First-principles data

With r²SCAN shifted to the HSE06 gap, we obtain for Pb2Cu(PO4)2 in C2/m a long-wavelength refractive index of 1.81, an electronic contribution to the dielectric constant of 3.27, an index of refraction n for 589 nm light of 1.84, a long-wavelength birefringence of 0.065, a birefringence Δn at 589 nm of 0.084 and a constringence of 36.

With DFT-r2SCAN, we obtain for ScIn2Ga in P4/mmm an elastic stiffness C11 of 121 GPa, an elastic stiffness C12 of 47.2 GPa, an elastic stiffness C13 of 48.0 GPa, an elastic stiffness C33 of 102 GPa, an elastic stiffness C44 of 23.0 GPa and an elastic stiffness C66 of 28.1 GPa.

Calculations on CsV2SbO8 in P-3 with DFT-r2SCAN yield an electron eff. mass (ab plane) of 2.5 m_e and an electron effective mass along c of 37 m_e.

With DFT-r2SCAN, we obtain for Rh4Ir2Pd in R-3m a volume per atom of 14.0 A^3/atom.